crystal & space group & system & functional & result \\
\hline
orthorhombic Mg₁₁Mn₂O₁₃ & Immm & (011)-oriented surface & r2SCAN+U & surface energy 1.23 J/m2 \\
monoclinic Ag₃P₁₁ & Cm & (010)-oriented surface & DFT-r2SCAN & ionization energy 5.20 eV \\
triclinic Li₅Fe₅Ti₂O₁₂ & P1 & - & DFT-HSE06 & calculated least direct gap 1.82 eV \\
tetragonal protactinium diantimonide (PaSb₂) & P4/nmm & - & rev-vdW-DF2 & volume 27.1 Å³/atom \\
rhombohedral FeCo & R-3m & (02-21)-oriented surface & DFT-r2SCAN & surface energy 2.46 J/m2 \\
monoclinic Sr₂BeN₂ & C2/m & - & DFT-r2SCAN & bulk modulus 58 GPa \\
GeI3 & R-3 & - & r2SCAN+rVV10 & volume 42.3 Å³/atom \\
orthorhombic MgCd & Pmma & - & DFT-r2SCAN & energy given off on taking up N2 4.00 eV per molecule; mass that the first step takes up as N2 4.6 % \\
half-Heusler PrPdBi & - & - & DFT-r2SCAN & energy of formation -1.06 eV/atom \\
Na2MgCl4 & Pbam & - & DFT-HSE06 & calculated least direct gap 6.48 eV \\
hexagonal Ni₅In & P6/mmm & - & DFT-r2SCAN & volume 12.6 Å³/atom \\
tetragonal CuAlGeTe₄ & I-4 & - & DFT-r2SCAN & electronic permittivity by r2SCAN 11.78 \\
colquiriite-type LiCaCoF₆ & - & - & DFT-r2SCAN & energy of formation -3.10 eV/atom \\
rhombohedral Zr₃Fe₈Cu & R3m & - & DFT-r2SCAN & magnetisation μ0M in r2SCAN 1.06 T; self-consistent anisotropy field in r2SCAN -0.347 T; self-consistent bound on the energy product in r2SCAN 0 kJ/m³; self-consistent magnetic hardness κ in r2SCAN 0.00 \\
NaSrVO4 & Cmcm & - & DFT-r2SCAN & net moment 0.00 μB/atom \\
orthorhombic perovskite ytterbium chromite & - & - & DFT-HSE06 & calculated band gap 3.58 eV \\